First-principles data

At the r²SCAN level, Ti substituting for Ru at the coincidence interface of RuAl(110) with Ta-terminated WC-type TaN(0001) (one solute atom per 1.51 nm², matched at 6:10 surface cells, rotated by 24.7°, TaN strained by 1.6% and -0.5%) (remark: this method missed its lab check; an idealized interface, with no sites tried inside the TaN; its electronic state is unsure; the host has moments that may be an artifact; the conductor would break within itself first) shows a Δ(2γ_int) per solute atom in the Rice-Wang model, solute on the RuAl fracture surface (negative = embrittling) of -0.99 eV and a change in work of separation per unit area, solute on the RuAl fracture surface of -0.11 J m-2.
According to GGA-PBEsol, interfacial Pt in the Ru(0001)/Ti-TiN(111) coincidence interface (Ti-terminated TiN) (one solute atom per 1.01 nm², matched at 16:13 surface cells, rotated by 13.9°, TiN strained by 0.3% and 0.3%) (remark: the same calculation in r2SCAN missed its lab check; an idealized interface, with no sites tried inside the TiN; the conductor would break within itself first) has a Δ(2γ_int) per solute atom in the Rice-Wang model, solute on the TiN fracture surface (negative = embrittling) of -0.19 eV.
According to RPBE, Ge at the Cu(111)/3C-SiC(111) coincidence interface with Si-terminated SiC (one solute atom per 0.72 nm², matched at 13:9 surface cells, rotated by 13.9°, SiC strained by -1.4% and -1.4%) (remark: the same calculation in r2SCAN missed its lab check; an idealized interface, with no sites tried inside the SiC; the conductor would break within itself first) has a change in ideal work of separation per segregant atom, Rice-Wang thermodynamic model, segregant on the Cu fracture surface (negative if embrittling) of -0.24 eV.
According to GGA-PBEsol, Mg solute at the Σ5(310)[001] STGB in bcc W (one solute atom per 0.79 nm²) (remark: only its sign in r2SCAN was checked against measurements) has a Rice-Wang ΔW_sep per solute, most favorable free-surface site on either side of the fracture (< 0 embrittling) of -2.59 eV.
At the GGA-PBEsol level, Co in place of Mo at the MoSi₂(110) (tetragonal) / TiN(111) (Ti-terminated) coincidence interface (one solute atom per 0.71 nm², matched at 4:9 surface cells, rotated by 0.1°, TiN strained by 0.9% and 0.6%) (remark: the same calculation in r2SCAN missed its lab check; an idealized interface, with no sites tried inside the TiN; the conductor would break within itself first) shows a Δ(2γ_int) per solute atom in the Rice-Wang model, solute on the MoSi₂ fracture surface (negative = embrittling) of -0.55 eV.
According to RPBE, Al on the Si site at the coincidence interface between tetragonal MoSi₂(110) and Ta-terminated TaN(0001) in the WC structure (one solute atom per 0.71 nm², matched at 4:9 surface cells, rotated by 0.1°, TaN strained by 2.8% and 2.5%) (remark: the same calculation in r2SCAN missed its lab check; an idealized interface, with no sites tried inside the TaN; the conductor would break within itself first) has a Δ(2γ_int) per solute atom in the Rice-Wang model, solute on the TaN fracture surface (negative = embrittling) of 0.73 eV.
At the r²SCAN level, interfacial P replacing Al in the CSL-matched NiAl(110)/AlN(0001̄) interface with N-terminated wurtzite AlN (one solute atom per 0.93 nm², matched at 8:11 surface cells, rotated by 12.4°, AlN strained by 3.7% and -2.7%) (remark: this method missed its lab check; an idealized interface, with no sites tried inside the AlN; the conductor would break within itself first) shows a Δ(2γ_int) per solute atom in the Rice-Wang model, solute on the NiAl fracture surface (negative = embrittling) of -0.73 eV and a change in work of separation per unit area, solute on the NiAl fracture surface of -0.13 J m-2.
At the r²SCAN level, Mg on the Si site at the (113) twin boundary in C54 TiSi₂ (one solute atom per 0.72 nm², with a the shortest axis and c the longest) (remark: not checked against measurements; the fracture surfaces are metastable) shows a Rice-Wang ΔW_sep per solute, most favorable free-surface site on either side of the fracture (< 0 embrittling) of -0.48 eV, a change in work of separation per unit area (solute at its most stable site on either fracture surface) of -0.11 J m-2 and an E_seg^FS (substitutional in bulk TiSi₂ → lowest-energy site on either fracture surface, negative = bound) of -2.10 eV.
At the r²SCAN level, Zn at the coincidence interface of Ir(111) with Ti-terminated TiN(111) (one solute atom per 1.02 nm², matched at 16:13 surface cells, rotated by 13.9°, TiN strained by 0.8% and 0.8%) (remark: this method missed its lab check; an idealized interface, with no sites tried inside the TiN; the conductor would break within itself first) shows a change in ideal work of separation per segregant atom, Rice-Wang thermodynamic model, segregant on the Ir fracture surface (negative if embrittling) of -0.63 eV and a work of separation with solute minus that without, per area (solute on the Ir side of the fracture) of -0.10 J m-2.
At the GGA-PBEsol level, Sn at the Ir/TaN coincidence phase boundary, (111) plane of Ir against the Ta-terminated (0001) plane of WC-type TaN (one solute atom per 1.02 nm², matched at 16:13 surface cells, rotated by 13.9°, TaN strained by 2.7% and 2.7%) (remark: the same calculation in r2SCAN missed its lab check; an idealized interface, with no sites tried inside the TaN; the conductor would break within itself first) shows a Δ(2γ_int) per solute atom in the Rice-Wang model, solute on the TaN fracture surface (negative = embrittling) of -1.37 eV.
At the r²SCAN level, O at the Σ5 (310)[001] symmetric tilt grain boundary in fcc Au (one solute atom per 0.54 nm²) (remark: only its sign was checked against measurements; may depend strongly on the coverage) shows a Rice-Wang ΔW_sep per solute, most favorable free-surface site on either side of the fracture (< 0 embrittling) of -0.88 eV and a change in work of separation per unit area (solute at its most stable site on either fracture surface) of -0.26 J m-2.
At the GGA-PBEsol level, Sn substituting for Ni at the Σ3 (111)[1-10] symmetric tilt grain boundary in CsCl-type NiAl (one solute atom per 0.57 nm²) (remark: not checked against measurements; the fracture surfaces are metastable) shows a Rice-Wang ΔW_sep per solute, most favorable free-surface site on either side of the fracture (< 0 embrittling) of -2.86 eV.
At the RPBE level, C substituting for Si at the coincidence interface of C54 TiSi2(001) with Ti-terminated TiN(111) (one solute atom per 1.38 nm², matched at 7:19 surface cells, rotated by 4.2°, TiN strained by -3.1% and -3.6%, with a the shortest axis and c the longest) (remark: the same calculation in r2SCAN missed its lab check; an idealized interface, with no sites tried inside the TiN; the host has moments that may be an artifact; the interface was relaxed in a higher electronic state; the fracture surfaces are metastable; the conductor would break within itself first) shows a Δ(2γ_int) per solute atom in the Rice-Wang model, solute on the TiN fracture surface (negative = embrittling) of -0.41 eV.
At the GGA-PBEsol level, Mo in place of Sc at the Σ11 (113)[11̄0] symmetric tilt boundary of an L1_2 Al₃Sc bicrystal (one solute atom per 1.11 nm²) (remark: not checked against measurements) shows a Rice-Wang ΔW_sep per solute, most favorable free-surface site on either side of the fracture (< 0 embrittling) of 0.20 eV.
According to RPBE, Ti substituting for Mo at the coincidence interface of tetragonal MoSi2(110) with Si-terminated 3C-SiC(111) (one solute atom per 0.71 nm², matched at 4:9 surface cells, rotated by 0.1°, SiC strained by -2% and -2.3%) (remark: the same calculation in r2SCAN missed its lab check; an idealized interface, with no sites tried inside the SiC; includes a transfer of charge that parted faces wouldn't have) has a Δ(2γ_int) per solute atom in the Rice-Wang model, solute on the SiC fracture surface (negative = embrittling) of 1.67 eV.
According to RPBE, P at the coincidence boundary between Ru (0001) and hexagonal wurtzite AlN (0001̄) terminated by N (one solute atom per 0.76 nm², matched at 4:3 surface cells, rotated by 30°, AlN strained by 0.5% and 0.5%) (remark: the same calculation in r2SCAN missed its lab check; an idealized interface, with no sites tried inside the AlN; includes a transfer of charge that parted faces wouldn't have) has a Δ(2γ_int) per solute atom in the Rice-Wang model, solute on the AlN fracture surface (negative = embrittling) of -1.68 eV.
At the r²SCAN level, Mn at the coincidence interface of Mo(110) with TiN(001) (one solute atom per 0.84 nm², matched at 12:10 surface cells, rotated by 26.2°, TiN strained by -1.9% and -4.1%) (remark: this method missed its lab check; an idealized interface, with no sites tried inside the TiN; the fracture surfaces are metastable) shows a change in ideal work of separation per segregant atom, Rice-Wang thermodynamic model, segregant on the Mo fracture surface (negative if embrittling) of -0.67 eV and a work of separation with solute minus that without, per area (solute on the Mo side of the fracture) of -0.13 J m-2.
At the RPBE level, Sb substituting for Si at the metastable form of the coincidence interface of Si-terminated NiSi2(111) with N-terminated TiN(111) (one solute atom per 0.88 nm², matched at 7:12 surface cells, rotated by 10.9°, TiN strained by -2.8% and -2.8%) (remark: the same calculation in r2SCAN missed its lab check; an idealized interface, with no sites tried inside the TiN; the clean interface may be only metastable; the fracture surfaces are metastable; the conductor would break within itself first) shows a Δ(2γ_int) per solute atom in the Rice-Wang model, solute on the NiSi₂ fracture surface (negative = embrittling) of -1.63 eV.
According to GGA-PBEsol, vanadium at the [11̄0] tilt Σ11 (113) symmetric coincidence-site-lattice grain boundary in FCC Rh (one solute atom per 0.84 nm²) (remark: only its sign in r2SCAN was checked against measurements) has an effect of solute on work of separation, per solute atom, Rice-Wang (positive = cohesion-enhancing, negative = embrittling), without solute rearrangement to other surface sites of 0.20 eV.
According to RPBE, Ru Σ7 (0001) twist GB (hcp) with Ni (one solute atom per 1.33 nm²) (remark: only its sign in r2SCAN was checked against measurements) has a Rice-Wang ΔW_sep per solute, most favorable free-surface site on either side of the fracture (< 0 embrittling) of -0.05 eV.
At the r²SCAN level, Al-site Pd at the symmetric tilt grain boundary with (112) boundary plane and [11̄0] tilt axis in θ-CuAl₂ (one solute atom per 0.83 nm²) (remark: not checked against measurements; the fracture surfaces are metastable) shows a Rice-Wang ΔW_sep per solute, most favorable free-surface site on either side of the fracture (< 0 embrittling) of -0.06 eV, a change in work of separation per unit area (solute at its most stable site on either fracture surface) of -0.01 J m-2 and an E_seg^FS (substitutional in bulk CuAl₂ → lowest-energy site on either fracture surface, negative = bound) of -0.82 eV.
According to GGA-PBEsol, Si-terminated NiSi₂(111)/Ta-terminated TaN(0001) (WC type) coincidence interface with S on the Ni site (one solute atom per 0.88 nm², matched at 7:12 surface cells, rotated by 10.9°, TaN strained by -1% and -1%) (remark: the same calculation in r2SCAN missed its lab check; an idealized interface, with no sites tried inside the TaN; the conductor would break within itself first) has a Δ(2γ_int) per solute atom in the Rice-Wang model, solute on the NiSi₂ fracture surface (negative = embrittling) of -0.95 eV.
At the GGA-PBEsol level, Mn substituting for Co at the Σ5 (310)[001] symmetric tilt grain boundary in fluorite CoSi₂ (one solute atom per 0.89 nm²) (remark: not checked against measurements; the fracture surfaces are metastable) shows a Rice-Wang ΔW_sep per solute, most favorable free-surface site on either side of the fracture (< 0 embrittling) of -0.32 eV.
At the RPBE level, interfacial Pd in the Mo(110)/Si₃N₄(0001) coincidence interface (beta polymorph of Si₃N₄) (one solute atom per 1.05 nm², matched at 15:2 surface cells, rotated by 19.5°, Si3N4 strained by 3.6% and 1.5%) (remark: the same calculation in r2SCAN missed its lab check; an idealized interface, with no sites tried inside the Si3N4; the fracture surfaces are metastable) shows a change in ideal work of separation per segregant atom, Rice-Wang thermodynamic model, segregant on the Mo fracture surface (negative if embrittling) of 0.10 eV.